Crystal	Symmetry	System	Functional	Remark	Highest zone-center phonon frequency [cm⁻¹]
CsRbSn2F6	Amm2	-	r²SCAN	without LO-TO splitting	497
CsInI2	C2/c	-	r²SCAN	without LO-TO splitting	84
Mn2RhB2	Cmmm	strained +4.5% in shear between [010] and [001]	GGA-PBEsol	without LO-TO splitting	782
MgLuZn	P-62m	-	r²SCAN	without LO-TO splitting	262